Calculated properties

* Mo4CoNi3Ge4 (Pm): r²SCAN formation energy -0.16 eV/atom
* gadolinium digermanate (C2/m, #12): HSE computed band gap 5.65 eV
* ZnPS3, two-dimensional (2D) nanosheet: r2SCAN+D3(BJ)-ATM ionization potential 6.69 eV
* TiSn4S9Se (Cm, #8), two-dimensional (2D) nanosheet, N = 2 layers: r2SCAN+D3(BJ) cleavage energy 0.32 J/m2
* MgPb2S3 (Immm, #71), (010) surface plane, 11.5 Å slab: GGA-PBEsol surface energy 0.19 J/m2
* LaFe2Si (R3m, #160), (11-20) surface plane, 7.8 Å slab: HSE12s (remark: doubtful: it includes the strain energy of another functional's geometry) surface energy 1.06 J/m2
* TiAgIn (C2/m, #12), (100) surface plane, 14.3 Å slab: HSE12 density of states within about 0.2 eV of the Fermi level 0.278 states/eV per atom, spin polarisation near the Fermi level -4.90 %, largest spin moment on one atom 1.524 μB
* K2OsO2Cl4 (I4/mmm, #139), (101) surface plane, 16.3 Å slab: HSE ionization potential 7.16 eV
* BaCaRh6Ge4 (P6/mmm): optB88-vdW (remark: doubtful) density of states within about 0.4 eV of the Fermi level 0.478 states/eV per atom
* Sc2TeS (P63/mmc), (11-20) surface, 5.7 Å film: HSE (remark: doubtful: it includes the strain energy of another functional's geometry) surface energy 0.83 J/m2
* MgSc5Ir4 (P4/mmm, #123), (110) surface plane, 8.9 Å slab: r2SCAN+SOC work function 3.94 eV
* PdAu2Sn4 (C2/m, #12): r2SCAN+D3(BJ)-ATM density of states within about 0.2 eV of the Fermi level 0.325 states/eV per atom
* SiCl2 (Pnma), neutral Si-on-Cl antisite (site 1 of 2), 24-atom cell: rVV10 net spin moment of the cell 1 μB, largest spin moment on one atom 0.335 μB
* Hf2VSe3Te3 (Cm, #8), two-dimensional (2D) nanosheet, 1-layer-thick film: r2SCAN+D3(BJ) (remark: doubtful) work function 5.48 eV
* As2SSe2 (R-3m, #166): HSEsol electron effective mass 0.14 m_e
* monoclinic lanthanum orthotantalate, Si_O center (site 4 of 4), 1 out of 16: HSE computed widest gap near the Fermi level 2.742 eV, computed gap between filled and empty levels 1.612 eV
* Sn4S6SeTe (P3m1, #156), Al_Sn center (site 4 of 4), 1 out of 16: OFR2 density of states within about 0.4 eV of the Fermi level 0.246 states/eV per atom
* HfTaS2Se2 (P2/m, #10): r2SCAN+D3(BJ) formation energy -1.37 eV/atom
* Ta2Cr2MoFe (C2/m, #12): SevenNet-0 (machine-learned potential) transverse speed of sound in a polycrystal 2.032 km/s, elastic Debye temperature 280.7 K
* MgTi2Nb (P4/mmm, #123), (110) surface plane, 11.7 Å slab: GGA-PBEsol surface energy 1.82 J/m2
* Mg2CdZn5O8 (P3m1, #156), neutral V_Zn center (site 1 of 5), simulation box of 64 atoms: GGA-PBEsol (remark: doubtful: the moment doesn't fit the electron count, so bands are partly filled on this k-mesh) net spin moment of the cell 1 μB, largest spin moment on one atom 0.332 μB
* Cs2BiF6 (Fm-3m), (111) surface, 21.5 Å film: HSE (remark: doubtful: it includes the strain energy of another functional's geometry) surface energy 0.04 J/m2
* Al3InPSb3 (Pm, #6): PET-OMat-S (machine-learned potential) formation energy -0.18 eV/atom
* Si (Ia-3), Mo substituting for Si, 1 in 64: PBEsol+SOC (remark: doubtful: the moment doesn't fit the electron count, so bands are partly filled on this k-mesh) net spin moment of the cell 1.771 μB, largest spin moment on one atom 1.133 μB, largest orbital moment on one atom, in size 0.007 μB
* SrTa4O11 (P6_322, #182), Zr_Ta center (site 2 of 2), 1 out of 8: r2SCAN+D3(BJ)-ATM net spin moment of the cell 1 μB, largest spin moment on one atom 0.412 μB
* CdZn6Te7 (R3m, #160), neutral V_Zn center (site 1 of 6), simulation box of 42 atoms: GGA-PBEsol mean outward shift of the defect site's first shell of neighbours -0.211 Å, largest shift of a host atom 0.387 Å
* NaAuO2 (Cmcm), (100) surface, 9.0 Å film: SCAN+rVV10 electron affinity 3.78 eV
* In2GaAlP4 (Pm, #6): GGA-PBEsol computed widest gap near the Fermi level 1.188 eV, computed gap between filled and empty levels 1.188 eV [experiment: Al0.25Ga0.25In0.5P (alloy, F-43m): band gap = 2.25 eV (disordered alloy, at direct-indirect crossover composition)]
* Ir2Rh3 (P2_1/m, #11), (010) surface plane, 5.7 Å slab: HSE work function 5.11 eV
* W3MoS2Se4Te2 (P3m1, #156), Br_Se center (site 3 of 4), 1 out of 12: r2SCAN+D3(BJ) (remark: doubtful) net spin moment of the cell 0.199 μB, largest spin moment on one atom 0.032 μB
* TiNb2Ga2 (P4/mbm, #127), Zr_Ti center, 1 out of 6: HSE substitution energy -0.07 eV
* Zn3Si3WO12 (R3), Ga substituting for Si, 1 in 6: HSE computed widest gap near the Fermi level 2.872 eV, computed gap between filled and empty levels 2.872 eV, net spin moment of the cell 1 μB, largest spin moment on one atom 0.612 μB